First-principles data

With r²SCAN molecular dynamics, we obtain for the recoil ejection of NH from the surface of amorphous Si2N2O with 1.7 NH2, 3.4 OH and 3.4 NH per nm² (kick along the outward normal to the group NH as a whole, which has 2 N-Si bonds to the surface and whose N lies 1.94 Å below the highest atom, 1.18 nm² cell at 0 K, one trajectory after a recoil of 10.66 eV) (remark: a learned potential made the glass) a normal kinetic energy of NH at 4.76 fs of 8.40 eV, a normal kinetic energy of NH at 10.3 fs of 4.37 eV, a normal kinetic energy of NH at 18.48 fs of 1.73 eV, a normal kinetic energy of NH at 30.84 fs of 1.13 eV, a normal kinetic energy of NH at 44.21 fs of 1.01 eV and a normal kinetic energy of NH at 58.4 fs of 0.95 eV.